Relaxed structures from a DFT study of NH2 adsorbed on AlN(0001), with OH on three in four of the top Al atoms and H2O on the rest

They can include metastable forms and reference structures, such as a clean host or a free molecule. Learned potentials proposed many of the starting structures, and made any amorphous part.

A slab (Al48H26N49O12, net moment 1 μB), relaxed in r2SCAN+rVV10 with the first 57 atoms held:
135
Lattice="10.7517 0 0 -5.3759 9.3113 0 0 0 28" pbc="T T F"
H 1.787 0.009 5.001
H -0.886 1.552 5
H 1.787 3.095 5.001
H 7.163 3.113 5
H 4.49 4.656 5.001
H 1.786 6.216 5.001
H 7.163 6.199 5.001
H -0.886 7.76 5.001
H 1.787 9.302 5.001
N 7.169 0.002 6.023
N 4.48 1.552 6.023
N 9.854 1.552 6.022
N 1.793 3.105 6.023
N 7.169 3.102 6.023
N -0.896 4.656 6.023
N 4.478 4.656 6.023
N -3.583 6.209 6.023
N 1.793 6.206 6.023
N -0.898 7.76 6.023
N 4.48 7.759 6.023
N -3.583 9.31 6.023
Al 3.62 0.064 6.588
Al 0.896 1.552 6.617
Al 6.199 1.552 6.587
Al 3.621 3.04 6.587
Al -1.756 3.167 6.588
Al 0.823 4.655 6.587
Al 6.272 4.655 6.618
Al -1.755 6.144 6.587
Al 3.62 6.271 6.587
Al 0.896 7.76 6.617
Al 6.199 7.759 6.587
Al 3.621 9.248 6.588
N 3.584 0 8.482
N 8.96 0 8.482
N 0.896 1.552 8.482
N 6.272 1.552 8.482
N -1.792 3.104 8.482
N 3.584 3.104 8.482
N 0.896 4.656 8.482
N 6.272 4.656 8.482
N -1.792 6.207 8.482
N 3.584 6.207 8.482
N -4.48 7.759 8.482
N 0.896 7.759 8.482
Al 1.792 0 9.071
Al 7.168 0 9.071
Al -0.896 1.552 9.071
Al 4.48 1.552 9.071
Al 1.792 3.104 9.071
Al 7.168 3.104 9.071
Al -0.896 4.656 9.071
Al 4.48 4.656 9.071
Al -3.584 6.207 9.071
Al 1.792 6.207 9.071
Al -0.896 7.759 9.071
Al 4.48 7.759 9.071
N 9.848 1.558 10.945
N 7.163 3.106 10.948
N 4.478 4.655 10.947
N 4.488 7.757 10.947
N 1.786 0.007 10.951
N 4.485 1.551 10.953
N 1.79 3.105 10.952
N -0.889 4.661 10.962
N -3.578 6.196 10.953
N 1.792 6.209 10.956
N -0.9 7.759 10.961
N 1.793 9.304 10.953
Al 3.58 0.008 11.559
Al 0.882 1.562 11.558
Al 6.278 1.551 11.564
Al -1.798 3.115 11.569
Al 3.585 3.103 11.569
Al 0.902 4.656 11.588
Al 6.263 4.651 11.574
Al -1.792 6.201 11.592
Al 3.589 6.209 11.568
Al -4.472 7.749 11.555
Al 0.893 7.754 11.565
Al 3.594 9.307 11.555
N 3.562 0.014 13.447
N 0.858 1.56 13.428
N 3.588 3.09 13.444
N 8.942 3.128 13.444
N 6.248 4.644 13.442
N 3.596 6.22 13.444
N -4.451 7.749 13.429
N 0.884 7.761 13.448
N 3.597 9.298 13.431
N 6.292 1.534 13.453
N 0.922 4.657 13.484
N -1.786 6.206 13.495
Al 1.764 0.011 13.974
Al 9.815 1.565 14.049
Al -0.908 7.774 14.031
Al 1.812 9.295 13.994
Al 4.489 1.55 14.059
Al 1.799 3.075 14.068
Al 7.154 3.113 14.064
Al -0.881 4.645 14.101
Al 4.461 4.656 14.072
Al 1.812 6.223 14.062
Al 7.152 6.187 14.083
Al 4.511 7.759 14.061
O 1.518 0.095 15.805
O 4.565 1.332 15.808
O 9.554 1.498 15.788
O 1.774 2.767 15.807
O 6.958 3.2 15.82
O 4.212 4.708 15.81
O 7.003 6.092 15.828
O 1.89 6.48 15.817
O 4.73 7.915 15.812
O -0.864 8.047 15.801
O 2.015 9.044 15.825
O -0.803 4.518 15.856
H 2.004 8.022 16.006
H -4.747 8.955 16.016
H -0.86 9.022 16.047
H 8.246 0.115 16.131
H 1.519 1.062 16.068
H 6.943 5.15 16.066
H 5.323 1.78 16.207
H -0.925 2.312 16.232
H 0.095 4.585 16.2
H 2.659 6.029 16.204
H 5.178 7.129 16.165
H 7.683 2.801 16.312
H 2.561 3.098 16.259
H 4.87 4.276 16.361
H -1.027 7.362 16.632
H -2.413 6.098 17.28
N -1.465 6.384 17.543
H -1.042 5.727 18.192

A slab (Al48H26N49O12, net moment 1 μB), relaxed in r2SCAN+rVV10 with the first 57 atoms held:
135
Lattice="10.7517 0 0 -5.3759 9.3113 0 0 0 28" pbc="T T F"
H 1.787 0.009 5.001
H -0.886 1.552 5
H 1.787 3.095 5.001
H 7.163 3.113 5
H 4.49 4.656 5.001
H 1.786 6.216 5.001
H 7.163 6.199 5.001
H -0.886 7.76 5.001
H 1.787 9.302 5.001
N 7.169 0.002 6.023
N 4.48 1.552 6.023
N 9.854 1.552 6.022
N 1.793 3.105 6.023
N 7.169 3.102 6.023
N -0.896 4.656 6.023
N 4.478 4.656 6.023
N -3.583 6.209 6.023
N 1.793 6.206 6.023
N -0.898 7.76 6.023
N 4.48 7.759 6.023
N -3.583 9.31 6.023
Al 3.62 0.064 6.588
Al 0.896 1.552 6.617
Al 6.199 1.552 6.587
Al 3.621 3.04 6.587
Al -1.756 3.167 6.588
Al 0.823 4.655 6.587
Al 6.272 4.655 6.618
Al -1.755 6.144 6.587
Al 3.62 6.271 6.587
Al 0.896 7.76 6.617
Al 6.199 7.759 6.587
Al 3.621 9.248 6.588
N 3.584 0 8.482
N 8.96 0 8.482
N 0.896 1.552 8.482
N 6.272 1.552 8.482
N -1.792 3.104 8.482
N 3.584 3.104 8.482
N 0.896 4.656 8.482
N 6.272 4.656 8.482
N -1.792 6.207 8.482
N 3.584 6.207 8.482
N -4.48 7.759 8.482
N 0.896 7.759 8.482
Al 1.792 0 9.071
Al 7.168 0 9.071
Al -0.896 1.552 9.071
Al 4.48 1.552 9.071
Al 1.792 3.104 9.071
Al 7.168 3.104 9.071
Al -0.896 4.656 9.071
Al 4.48 4.656 9.071
Al -3.584 6.207 9.071
Al 1.792 6.207 9.071
Al -0.896 7.759 9.071
Al 4.48 7.759 9.071
N 1.783 0.009 10.971
N 4.484 1.554 10.97
N 9.847 1.558 10.964
N 1.792 3.105 10.974
N 7.165 3.109 10.971
N -0.886 4.658 10.986
N 4.479 4.653 10.97
N -3.579 6.197 10.983
N 1.791 6.208 10.977
N -0.897 7.759 10.981
N 4.486 7.754 10.966
N 1.792 9.304 10.974
Al 3.579 0.011 11.534
Al 0.878 1.566 11.547
Al 6.276 1.554 11.547
Al -4.478 7.756 11.537
Al 3.594 9.307 11.539
Al 3.584 3.102 11.562
Al 8.955 3.11 11.563
Al 6.26 4.647 11.564
Al 0.907 4.655 11.581
Al -1.785 6.201 11.563
Al 3.587 6.206 11.558
Al 0.897 7.753 11.555
N 3.561 0.015 13.435
N 0.855 1.561 13.436
N -4.455 7.753 13.446
N 3.598 9.291 13.433
N 6.288 1.54 13.452
N 3.589 3.087 13.463
N 8.947 3.122 13.463
N 0.926 4.654 13.504
N 6.251 4.651 13.467
N -1.78 6.208 13.501
N 3.592 6.213 13.451
N 0.884 7.762 13.465
Al 1.768 0.02 13.94
Al 4.491 1.544 14.036
Al 9.817 1.552 14.042
Al 7.169 6.19 13.972
Al 4.503 7.747 14.039
Al -0.904 7.787 13.984
Al 1.812 9.303 13.954
Al 1.799 3.071 14.06
Al 7.156 3.103 14.058
Al -0.871 4.638 14.066
Al 4.451 4.654 14.064
Al 1.814 6.225 14.065
O 1.597 0.133 15.805
O 4.551 1.271 15.799
O 9.551 1.428 15.796
O 1.748 2.724 15.811
O 6.965 3.176 15.824
O 4.287 4.742 15.824
O 1.907 6.48 15.83
O 4.829 7.796 15.791
O -0.928 8.056 15.809
O 1.992 9.124 15.82
O -0.877 4.632 15.853
H 1.626 1.136 16.017
N 7.072 6.011 15.966
H 1.991 8.135 16.049
H -0.926 9.075 16.003
H 8.214 0.259 16.097
H -4.652 9.062 16.082
H 5.334 1.656 16.215
H 6.823 5.024 16.161
H 2.584 5.907 16.226
H -0.878 2.175 16.314
H 7.684 2.771 16.32
H 2.483 3.086 16.319
H 4.747 4.067 16.333
H -0.01 4.767 16.254
H 6.304 6.607 16.303
H -1.618 7.553 16.323
H 4.18 7.435 16.4
H -1.86 5.59 16.506
O -2.548 6.295 16.806

A slab (Al48H26N49O12, net moment 1 μB), relaxed in r2SCAN+rVV10 with the first 57 atoms held:
135
Lattice="10.7517 0 0 -5.3759 9.3113 0 0 0 28" pbc="T T F"
H 1.787 0.009 5.001
H -0.886 1.552 5
H 1.787 3.095 5.001
H 7.163 3.113 5
H 4.49 4.656 5.001
H 1.786 6.216 5.001
H 7.163 6.199 5.001
H -0.886 7.76 5.001
H 1.787 9.302 5.001
N 7.169 0.002 6.023
N 4.48 1.552 6.023
N 9.854 1.552 6.022
N 1.793 3.105 6.023
N 7.169 3.102 6.023
N -0.896 4.656 6.023
N 4.478 4.656 6.023
N -3.583 6.209 6.023
N 1.793 6.206 6.023
N -0.898 7.76 6.023
N 4.48 7.759 6.023
N -3.583 9.31 6.023
Al 3.62 0.064 6.588
Al 0.896 1.552 6.617
Al 6.199 1.552 6.587
Al 3.621 3.04 6.587
Al -1.756 3.167 6.588
Al 0.823 4.655 6.587
Al 6.272 4.655 6.618
Al -1.755 6.144 6.587
Al 3.62 6.271 6.587
Al 0.896 7.76 6.617
Al 6.199 7.759 6.587
Al 3.621 9.248 6.588
N 3.584 0 8.482
N 8.96 0 8.482
N 0.896 1.552 8.482
N 6.272 1.552 8.482
N -1.792 3.104 8.482
N 3.584 3.104 8.482
N 0.896 4.656 8.482
N 6.272 4.656 8.482
N -1.792 6.207 8.482
N 3.584 6.207 8.482
N -4.48 7.759 8.482
N 0.896 7.759 8.482
Al 1.792 0 9.071
Al 7.168 0 9.071
Al -0.896 1.552 9.071
Al 4.48 1.552 9.071
Al 1.792 3.104 9.071
Al 7.168 3.104 9.071
Al -0.896 4.656 9.071
Al 4.48 4.656 9.071
Al -3.584 6.207 9.071
Al 1.792 6.207 9.071
Al -0.896 7.759 9.071
Al 4.48 7.759 9.071
N 1.782 0.009 10.946
N 9.849 1.554 10.942
N 7.16 3.11 10.948
N -3.576 6.198 10.946
N 4.484 7.752 10.943
N 4.481 1.555 10.952
N 1.794 3.111 10.962
N -0.884 4.65 10.956
N 4.484 4.653 10.955
N 1.786 6.209 10.967
N -0.894 7.762 10.958
N 1.79 9.304 10.955
Al 3.575 0.01 11.544
Al 6.277 7.749 11.545
Al 3.593 9.303 11.549
Al 0.882 1.566 11.557
Al 6.274 1.556 11.562
Al 3.589 3.105 11.587
Al 8.951 3.107 11.566
Al 0.897 4.655 11.612
Al 6.273 4.658 11.586
Al -1.785 6.194 11.562
Al 3.587 6.205 11.57
Al 0.895 7.758 11.578
N 3.55 0.008 13.425
N 6.279 1.542 13.442
N 0.86 1.565 13.425
N 8.935 3.104 13.433
N -1.765 6.196 13.438
N 3.591 6.211 13.442
N -4.459 7.75 13.414
N 3.595 9.287 13.419
N 3.601 3.092 13.476
N 0.908 4.657 13.529
N 6.278 4.673 13.466
N 0.879 7.773 13.484
Al 1.753 0.011 13.959
Al 7.189 0.008 14
Al 9.816 1.553 14.038
Al -0.925 7.764 13.976
Al 4.489 1.527 14.067
Al 1.8 3.072 14.095
Al 7.153 3.106 14.086
Al -0.914 4.625 14.112
Al 4.484 4.668 14.082
Al -3.561 6.219 14.065
Al 1.816 6.227 14.091
Al 4.506 7.75 14.051
O 1.526 0.07 15.792
O 4.574 1.137 15.79
O 9.569 1.422 15.776
O 1.787 2.688 15.811
O 6.881 3.025 15.818
O -1.208 4.42 15.819
O 4.36 4.804 15.828
O -3.363 6.439 15.815
O 1.975 6.514 15.832
O -1.142 7.898 15.81
O 4.728 7.888 15.8
O 2.065 9.189 15.834
H -2.033 7.486 16.042
H -4.716 8.898 16.019
H -1.084 8.894 16.038
H 8.278 0.407 16.058
H 1.51 1.042 16.058
H 2.187 8.22 16.061
H 5.327 1.544 16.243
H -1.096 2.275 16.224
H -2.9 5.674 16.189
H 2.74 6.037 16.193
H 5.003 7.055 16.207
H 7.623 3.339 16.345
H 5.056 4.329 16.299
H 2.481 3.077 16.352
H -0.785 4.893 16.562
H 0.683 6.39 17.365
N -0.128 5.993 17.858
H -0.264 6.559 18.699
